Computed values

compound  system  functional  Bader atomic charge of the W atom taking part in the reaction, at the transition state [e]  Bader atomic charge of the C atom taking part in the reaction, at the transition state [e]  Bader atomic charge of the H atom taking part in the reaction, at the transition state [e]
clean W(110)  reaction HfCp(NMe2)3 → C11H22HfN3* + H* (by C-H scission; HfCp(NMe2)3 = (cyclopentadienyl)tris(dimethylamido)hafnium) at a full inhibitor layer of 1,3-dimethylimidazol-2-ylidene (bound by IMe → C5H7N2* + ½ H2; 3.4 per nm²), less one molecule per cell,, 1.48 nm² cell  r²SCAN+rVV10  0.24  -0.41  -0.15